Crystal, Case, Theory, Remark, Result
bare Pnma-NiSi(010) (shortest cell edge along b), "N atom (bonded to 2 C and Zr, and to Si of the surface; one of 2 alike) of intact adsorbed ZrCp(NMe2)3, 0.44 nm⁻² coverage", RPBE ΔSCF on r2SCAN+rVV10 geometries, "its lab check passed, but had no case like this; the thin slab distorts; the surface is metastable, as it has a lower form; partly dissociated, with a bond stretched by over 18%", N 1s core-level binding energy relative to EF (calibrated against one experimental peak) 398.92 eV
TiN(001)/m-HfO2(010)/TiN(001) stack with 7.5 extra O atoms per nm², N atom (bonded to 4 Ti at 2.02 to 2.17 Å and 1 Al at 2.06 Å; bonded to the added Al; 0.3 Å into the electrode from the electrode's outer plane) at Al on Ti's site (in the electrode's outer plane) in a stack, PBEsol ΔSCF on r2SCAN geometries, atoms' shifts narrowly missed their lab check; one small model of the interface, "N 1s BE (vs. EF, calibrated to one measured line) 396.36 eV; N 1s XPS chemical shift from the mean line of the electrode interior in the defect-free stack -0.93 eV; initial-state contribution to the N 1s core-level shift relative to the mean line position inside the electrode without the defect -0.98 eV; final-state contribution to the N 1s core-level shift relative to the mean line inside the electrode without the defect 0.05 eV"
bare AlN(10-10), "surface N atom (bonded to 3 Al, and to Si of the adsorbate; 0.2 Å above the adsorbate-free surface's top heavy atom; one of 2 alike) beside reacted Si2Cl6 (split into Cl4Si2 (on Al and N) and 2 × Cl (on Al)), coverage 1.08 per nm²", HSE06 ΔSCF on r2SCAN+rVV10 geometries, "its lab check passed, but had no case like this; other products may be lower", "N 1s binding energy (referenced to the vacuum level of the adsorbate-free surface, calibrated to one measured line) 402.75 eV; N 1s binding energy shift relative to the substrate peak 1.63 eV"
bare β-Si3N4(0001), "surface N atom (bonded to 2 Si, and to C of the adsorbate; 0.3 Å below the adsorbate-free surface's top heavy atom; one of 2 alike) beside intact adsorbed hexafluoroacetylacetone (enol), coverage 0.67 per nm²", PBEsol ΔSCF on r2SCAN+rVV10 geometries, "its lab check passed, but had no case like this; the surface is metastable, as it has a lower form; at best metastable, as a reacted form is lower", "N 1s binding energy (referenced to the vacuum level of the adsorbate-free surface, calibrated to one measured line) 403.72 eV; N 1s binding energy shift relative to the substrate peak 0.91 eV"
am-Al2O3 with a surface OH concentration of 7.2 per nm², "N atom (bonded to 2 C and Zr; accepting an H bond from O) of intact adsorbed ZrCp(NMe2)3, 0.45 nm⁻² coverage", HSE06 ΔSCF on r2SCAN+rVV10 geometries, "its lab check passed, but had no case like this; one small patch, and a learned potential made the glass; the surface is metastable, as it has a lower form; at best metastable, as a reacted form is lower; a bond of the surface opens", "N 1s binding energy (referenced to the vacuum level of the adsorbate-free surface, calibrated to one measured line) 403.08 eV"
"Mo(110)-(2×1)-O (θ = 1/2, 3-fold hollow sites)", "N atom (bonded to 2 C and Ti; one of 2 alike) of intact adsorbed Ti(NMe2)4, 0.89 nm⁻² coverage", r2SCAN ΔSCF on r2SCAN+rVV10 geometries, "its lab check passed, but had no case like this; at best metastable, as a reacted form is lower", N 1s core-level binding energy relative to EF (calibrated against one experimental peak) 397.83 eV
clean Cu(100), "N atom (in N2; bonded to N) of reacted N2O (split into N2 (on Cu) and O (on Cu)), 0.99 nm⁻² coverage", PBEsol ΔSCF on r2SCAN+rVV10 geometries, other products may be lower, N 1s core-level binding energy relative to EF (calibrated against one experimental peak) 399.60 eV
bare TiN(100), "N atom (in C6H18N3Zr; bonded to 2 C and Zr) of the adsorbed product of the step Zr(NMe2)4 → Zr(NMe2)3* + NMe2*, coverage 0.86 per nm²", r2SCAN ΔSCF on r2SCAN+rVV10 geometries, "its lab check passed, but had no case like this; the program warned about the relaxation's electronic state; the product may have lower forms; the hole is probably overscreened in this small cell", N 1s core-level binding energy relative to EF (calibrated against one experimental peak) 398.99 eV; N 1s binding energy shift relative to the substrate peak 1.77 eV; N 1s final-state shift vs. the substrate line 1.28 eV
bare (-111) surface of monoclinic HfO2, "N atom (in C4H10N; bonded to 2 C, and to Hf of the surface) of the adsorbed product of the step SiH2(NEt2)2 → SiH2(NEt2)* + NEt2*, 0.76 nm⁻² coverage", r2SCAN ΔSCF on r2SCAN+rVV10 geometries, "its lab check passed, but had no case like this; the product may have lower forms", "N 1s binding energy (referenced to the vacuum level of the adsorbate-free surface, calibrated to one measured line) 401.91 eV"
hydroxylated bixbyite In2O3(111) substrate with 3.4 × 10¹⁴ bridging OH groups/cm², "N atom (in NH2; bonded to 2 H, and to 2 In of the surface) of the adsorbed product of the step OH* + NH3 → NH2* + H2O, 0.56 nm⁻² coverage", PBEsol ΔSCF on r2SCAN+rVV10 geometries, the product may have lower forms, "N 1s binding energy (referenced to the vacuum level of the adsorbate-free surface, calibrated to one measured line) 402.40 eV"
pristine β-Ga2O3(010), "N atom (in C6H16NSi; bonded to 2 C and Si, and to Ga of the surface) of reacted SiH3(NiPr2) (split into C6H16NSi (on Ga and O) and H (on Ga)), 0.73 nm⁻² coverage", HSE06 ΔSCF on r2SCAN+rVV10 geometries, "its lab check passed, but had no case like this; the surface is metastable, as it has a lower form; other products may be lower", "N 1s binding energy (referenced to the vacuum level of the adsorbate-free surface, calibrated to one measured line) 404.58 eV"
clean Co(0001), "N atom (bonded to 3 C; one of 2 alike) of intact adsorbed 1,3-dimethylimidazol-2-ylidene, 1.19 nm⁻² coverage", r2SCAN ΔSCF on r2SCAN+rVV10 geometries, "its lab check passed, but had no case like this; the hole is probably overscreened in this small cell", N 1s core-level binding energy relative to EF (calibrated against one experimental peak) 400.64 eV
anatase TiO2(001) hydroxylated to 4.7 terminal OH groups/nm², "N atom (bonded to 2 H and C, and to Ti of the surface) of intact adsorbed BuNH2, 0.78 nm⁻² coverage", r2SCAN ΔSCF on r2SCAN+rVV10 geometries, "the real surface's full reconstruction is left out; at best metastable, as a reacted form is lower", "N 1s binding energy (referenced to the vacuum level of the adsorbate-free surface, calibrated to one measured line) 405.31 eV"
"bare, unpassivated (10-10) GaN", "N atom (in H3N2; bonded to 2 H and N, and to Ga of the surface; donating an H bond to N) of the adsorbed product of the step N2H4 → NHNH2* + H* (N2H4 dissociates at a bond to H), 1.01 nm⁻² coverage", PBEsol ΔSCF on r2SCAN+rVV10 geometries, "its lab check passed, but had no case like this; the product may have lower forms", "N 1s binding energy (referenced to the vacuum level of the adsorbate-free surface, calibrated to one measured line) 405.75 eV; N 1s binding energy shift relative to the substrate peak 3.67 eV"
"H-covered Ru(0001) (θ = 1 ML, fcc sites)", "N atom (in C12H31MoN4, which has no bond to the surface; bonded to H, 2 C and Mo) of reacted Mo(NtBu)2(NMe2)2 (turned into C12H31MoN4 (with H from the slab, with no bond to the surface)), 0.63 nm⁻² coverage", RPBE ΔSCF on r2SCAN+rVV10 geometries, "its lab check passed, but had no case like this; other products may be lower; a charge-transfer final state, so the main line may lie higher", N 1s core-level binding energy relative to EF (calibrated against one experimental peak) 400.75 eV
am-Ta2O5 with a surface OH concentration of 4.7 per nm², "N atom (in C8H20N2OTa; bonded to C and Ta) of the adsorbed product of the step O-Ta(NtBu)(NEt2)2* + H2O → O-Ta(NtBu)(NEt2)(OH)* + HNEt2 (earlier: Ta(NtBu)(NEt2)3 binds at O-H and loses NEt2 as HNEt2), 0.79 nm⁻² coverage", r2SCAN ΔSCF on r2SCAN+rVV10 geometries, "its lab check passed, but had no case like this; one small patch, and a learned potential made the glass; the surface is metastable, as it has a lower form; the product may have lower forms", "N 1s binding energy (referenced to the vacuum level of the adsorbate-free surface, calibrated to one measured line) 401.63 eV"